First-principles data

Compound  Case  Method  Hirshfeld charge on the B atom [e]  Hirshfeld charge on each methyl ligand [e]  Hirshfeld charge on the dimethyl ether ligand [e]
gaseous BMe3(OMe2)  name: (dimethyl ether)trimethylboron  ωB97X-D3(BJ)  0.10  -0.13  0.28